otherwise H-terminated 4H-SiC(000-1) with bilayer steps, reaction NH2* → NH* + H* (decomposition of an adsorbed fragment; the group's H moves to a surface Si atom that is two bonds from its site) at two neighbouring atoms of a step's edge (Si-NH2 and bare Si), surface cell area 2.62 nm²; rev-vdW-DF2//r2SCAN+rVV10 (remark: r2SCAN+rVV10 missed its lab check on barriers); activation barrier: 1.62 eV; barrier for the reverse reaction: 0.62 eV
bare α-quartz SiO2(0001), closed by siloxane bridges, etch step (*O)4Si + HF(g) + HF(g) → (*O)3SiF + *OH + HF(g) (HF breaking the Si-O back bond, with a second HF as the proton's relay), 1.44 nm² supercell; HSE06-D3(BJ)//r2SCAN+rVV10 (remark: r2SCAN+rVV10 missed its lab check on barriers; a higher saddle may lie on the way; a lower path may exist); activation energy from the adsorbed state: 3.15 eV; TS energy relative to isolated reactants: 2.55 eV; backward barrier from the surface-bound products: 3.13 eV
Si0.5Ge0.5(100)-2×1 capped with one F per dimer atom, etch step (*Si)2GeF2 → the surface without it + GeF2(g) (GeF2 leaving; once the site has reacted with 1 F2), starting geometry around one Ge atom: Ge-F bonds of 1.72 and 1.77 Å, Ge-Si bonds of 2.39 and 2.40 Å, in a cell of 1.22 nm²; r2SCAN+rVV10 (remark: this method missed its lab check on barriers; one random arrangement of the alloy); activation barrier: 2.00 eV; Ea,reverse relative to an intermediate: 1.56 eV; effective activation energy Ea,eff (largest uphill climb from any state to a later one, desorption included): 2.54 eV
(111)-oriented germanium in which every top surface atom carries one H atom, etch step (*Ge)3GeH + HCl(g) → (*Ge)3GeCl + H2(g) (HCl replacing H), 1.25 nm² supercell; HSE06-D3(BJ)//r2SCAN+rVV10 with a ωB97M-V cluster correction (remark: r2SCAN+rVV10 missed its lab check on barriers); activation energy from the adsorbed state: 1.37 eV; TS energy relative to isolated reactants: 1.24 eV; backward barrier from the surface-bound products: 1.98 eV; largest forward energy span between any two states of the reaction profile, including desorption: 1.37 eV
otherwise H-covered Si(001)-2×1, strained by −1.5% in its plane, reaction Cl* + H* → HCl(g) (recombinative desorption; both atoms leave one Si atom) with both atoms from the first of two neighbouring top atoms that aren't dimerised (SiH-Cl and SiH-H), 2.29 nm² cell; rev-vdW-DF2//r2SCAN+rVV10 (remark: r2SCAN+rVV10 missed its lab check on barriers); activation barrier: 2.38 eV; backward barrier from the adsorbed products: 0.47 eV
bare W(110), reaction SiMe2(C2H4CF3)(NMe2) → SiC6H13NF3* + CH3* (SiMe2(C2H4CF3)(NMe2) = (dimethylamino)dimethyl(3,3,3-trifluoropropyl)silane), 1.13 nm² cell; rev-vdW-DF2//r2SCAN+rVV10 (remark: r2SCAN+rVV10 missed its lab check on barriers); activation barrier from the adsorbed state: 0.83 eV; ETS relative to the separated reactants: -0.38 eV
clean TiN(100), reaction TiCl4 → TiCl3* + Cl* at a full inhibitor layer of acetylacetone (enol) (bound by Hacac → C5H7O2* + ½ H2; 3.4 per nm²), 1.78 nm² surface unit cell; rev-vdW-DF2//r2SCAN+rVV10 (remark: not checked against measurements; the adsorbed precursor is ionized, so this holds only at about one per cell); activation barrier from the adsorbed state: 1.59 eV
clean copper (111) surface, reaction aniline → C6H6N* + H* (by C-H scission), 0.88 nm² surface unit cell; r2SCAN+rVV10 (remark: this method missed its lab check on barriers); activation barrier from the adsorbed state: 1.50 eV; ETS relative to the separated reactants: 0.32 eV
hydroxylated m-HfO2(-111) with 2.3 terminal and 2.3 bridging OH groups per nm², reaction O-H* + Ru(EtCp)(dmpd) → O-Ru(EtCp)* + Hdmpd (first ligand exchange; dmpd = 2,4-dimethylpentadienyl), surface cell area 1.31 nm²; ωB97M-V//r2SCAN+rVV10 (remark: r2SCAN+rVV10 missed its lab check on barriers; the saddle may be that of another motion); activation energy from the adsorbed state: 1.41 eV; ETS relative to separated reactants: 0.23 eV; backward barrier from the adsorbed products: 0.63 eV; maximum uphill energy along the full pathway through desorption, from any state to any later one: 2.39 eV
amorphous Si3N4 film surface with NH2 and NH site densities of 4.3 and 4.3 nm⁻², respectively, reaction N-H* + Ru(cymene)(chd) → N-Ru(cymene)(chd·H)* (Ru(cymene)(chd) = (1,3-cyclohexadiene)(p-cymene)ruthenium), 1.16 nm² surface unit cell; rev-vdW-DF2//r2SCAN+rVV10 (remark: r2SCAN+rVV10 missed its lab check on barriers; a lower path may exist; crowded by its periodic images; its edge-sharing tetrahedra may be unusually reactive; one patch of a glass that a learned potential made; the slab has a lower form); activation barrier from the adsorbed state: 1.58 eV; ETS relative to the separated reactants: 0.69 eV
clean InN(0001) with a 2×2 In-adatom reconstruction, reaction SiH4(g) → SiH3* + H* (dissociative adsorption; SiH3 goes to the In adatom and H to the In rest atom) at an adatom and the nearest rest atom (bare In and bare In), surface cell area 1.30 nm²; RPBE//r2SCAN+rVV10 (remark: r2SCAN+rVV10 missed its lab check on barriers; other bonds change too); activation energy from the adsorbed state: 0.30 eV; barrier for the reverse reaction: 0.48 eV; max(Ej − Ei) over all states i and later states j of the reaction path: 0.43 eV
bare (101) surface of anatase TiO2, reaction Hf(NMe2)4 → Hf(NMe2)3* + NMe2* (dissociative adsorption), surface cell area 1.16 nm²; rev-vdW-DF2//r2SCAN+rVV10 (remark: r2SCAN+rVV10 missed its lab check on barriers; a higher saddle may lie on the way; a lower path may exist; crowded by its periodic images); activation energy from the adsorbed state: 0.64 eV; ETS relative to separated reactants: -2.30 eV; barrier for the reverse reaction: 0.08 eV; max(Ej − Ei) over all states i and later states j of the reaction path: 0.64 eV
clean GaAs(110), reaction SiMe3(NMe2) → SiMe3* + NMe2* (dissociative adsorption), surface cell area 1.35 nm²; RPBE//r2SCAN+rVV10 (remark: r2SCAN+rVV10 missed its lab check on barriers); activation energy from the adsorbed state: 1.31 eV; ETS relative to separated reactants: 1.80 eV; barrier for the reverse reaction: 0.91 eV; max(Ej − Ei) over all states i and later states j of the reaction path: 1.80 eV
clean (110) surface of molybdenum, etch step CF4(g) → CF3 (on 3 Mo) + F (on 3 Mo) (CF4 breaking its C-F bond), surface unit cell of 1.12 nm²; rev-vdW-DF2//r2SCAN+rVV10 (remark: not checked against measurements); activation energy from the adsorbed state: 1.04 eV; transition state energy with respect to the separated reactants: 0.91 eV; reverse activation barrier, Ea,rev: 2.85 eV; largest cumulative energy rise between any state and a later one on the reaction pathway: 1.04 eV